Calculated properties

Within HISS, the O_N substitutional at a three-Ga-backed N dangling-bond site near the Al2SiO5/GaN(0001) interface (1.3 Å inside GaN from interface 2, Al2SiO5/GaN on the (000-1) N face) (remark: one site in one model; not checked against measurements) is found to have an E_pass with O2 and N2 molecules, EF at midgap of GaN, negative means exothermic of -4.23 eV.